The band of the bend of OH bonded to Si (mixed with the Si-O stretch of OH bonded to Si; motion of the slab's own bonds; one mode per cell) at the reacting site before the step O-H* + SiMe3(NMe2) → O-SiMe3* + HNMe2 on α-cristobalite SiO2(101) surface with 2.4 trimethylsiloxy and 2.4 OH groups per nm² (1.6 nm² cell) was studied in r2SCAN+rVV10 (remark: one of several forms of this termination; less sure, as it couples to atoms that were held), where its share of the named motion in the band equals 69 %.